Calculations on the (110) surface of NaLiZnSe2 (C2/m) (7.6 Å film) with r²SCAN yield a VBM depth below vacuum of 5.49 eV.
With LDA, we obtain for the (11-20) surface of LaScO3 (P-6m2) (17.8 Å film) a VBM depth below vacuum of 5.22 eV.
Calculations on a Cd4MgTe5(11-20) slab (R3m, no. 160) (9.2 Å film) with HISS yield a VBM depth below vacuum of 6.16 eV.
With r²SCAN, we obtain for a Sc4N2Se3(0 1 0) slab (C2/m, no. 12) (3.7 Å film) a VBM depth below vacuum of 6.26 eV.
Calculations on a (100) film of GaInYN3 (about 11 Å thick (on the ordered crystal's own axes), with P for the outermost N) with GGA-PBEsol yield a VBM depth below vacuum of 5.54 eV.
Calculations on a GaNaAs(0 0 1) slab (C2/m, no. 12) (21.3 Å film) with HISS yield a VBM depth below vacuum of 3.11 eV.
With r²SCAN+rVV10, we obtain for a PbMgS2(11-20) slab (R-3m, no. 166) (9.7 Å film) a VBM depth below vacuum of 4.45 eV.
Calculations on the (010) surface of Cd2SeTe (Cm) (8.9 Å film) with HISS yield a VBM depth below vacuum of 6.29 eV.
With HSE06, we obtain for the (11-20) surface of Ba2PI (R-3m) (7.0 Å film) a VBM depth below vacuum of 3.22 eV.
With r²SCAN+D4, we obtain for a Bi2AgO3F(0 1 0) slab (P21/m, no. 11) (5.3 Å film) a VBM depth below vacuum of 5.25 eV.
Calculations on a (110) film of Ga2PAs (about 10 Å thick) with r²SCAN yield a VBM depth below vacuum of 5.04 eV.
With TASK, we obtain for a SnZn2SiN4(0 1 0) slab (Pmn21, no. 31) (11.2 Å film) a VBM depth below vacuum of 5.07 eV.
With optB86b-vdW, we obtain for a ReTl2Cl2Br4(1 1 0) slab (C2/m, no. 12) (11.5 Å film) (remark: not the ground state) a VBM depth below vacuum of 5.71 eV.
With HSE06, we obtain for a (0 0 1)-oriented surface of lithia (Li2O) (P42/mnm, no. 136) (12.2 Å film) a VBM depth below vacuum of 5.83 eV.
Calculations on a Mn3NaO6(0 1 0) slab (C2/m, no. 12) (8.4 Å film) with r²SCAN yield a VBM depth below vacuum of 5.25 eV.
With GGA-PBEsol, we obtain for an Ag4TeO5(0 0 1) slab (I4/m, no. 87) (7.8 Å film) a VBM depth below vacuum of 5.49 eV.
Calculations on an AgBaSF(1 0 0) slab (P4/nmm, no. 129) (8.4 Å film) with BEEF-vdW yield a VBM depth below vacuum of 4.25 eV.
Calculations on the (010) surface of Al2O3 (P21/c) (12.0 Å film) with HSE12s yield a VBM depth below vacuum of 8.71 eV.
Calculations on an YLiPo2(11-20) slab (R-3m, no. 166) (13.1 Å film) with r²SCAN yield a VBM depth below vacuum of 4.83 eV.
With r²SCAN+D4, we obtain for the (010) surface of Cs2BaI4 (C2/m) (5.1 Å film) a VBM depth below vacuum of 6.31 eV.
Calculations on an AgHS(1 1 0) slab (Ama2, no. 40) (4.3 Å film) with GGA-PBEsol yield a VBM depth below vacuum of 5.05 eV.
With r²SCAN, we obtain for a GaNa4I5(0 1 0) slab (C2/m, no. 12) (9.1 Å film) a VBM depth below vacuum of 5.38 eV.
With GGA-PBEsol, we obtain for a ZnSiSb2(1 1 0) slab (I-42d, no. 122) (8.5 Å film) a VBM depth below vacuum of 4.62 eV.
Calculations on a (11-20) film of TlScGeCl6 (about 10 Å thick (on the ordered crystal's own axes), with F for the outermost Cl) with GGA-PBEsol yield a VBM depth below vacuum of 6.42 eV.
With TASK, we obtain for a Be2SrN2(1 0 0) slab (I4/mcm, no. 140) (11.2 Å film) a VBM depth below vacuum of 4.69 eV.
With HSE06, we obtain for V_Se^{×} in a sheet of ScSeCl (36-atom cell) a VBM depth below vacuum of 4.64 eV.
With LDA, we obtain for the (110) surface of LiAlTe2 (I-42d) (6.7 Å film) a VBM depth below vacuum of 5.78 eV.
Calculations on a scheelite hafnium germanate(1 0 1) slab (13.2 Å film) with vdW-DF3-opt1 yield a VBM depth below vacuum of 6.37 eV.
With SCAN+rVV10, we obtain for the (010) surface of RbKC2 (Pnma) (14.3 Å film) a VBM depth below vacuum of 3.69 eV.
Calculations on the (111) surface of Cs2CeCl6 (Fm-3m) (12.2 Å film) with r²SCAN yield a VBM depth below vacuum of 7.35 eV.
Calculations on the (001) surface of LuVO3 (Pnma) (7.7 Å film) with HSE06 yield a VBM depth below vacuum of 4.60 eV.
Calculations on the (001) surface of cotunnite-type MnF2 (Pnma) (6.9 Å film) with vdW-DF2 (remark: not the ground state) yield a VBM depth below vacuum of 5.96 eV.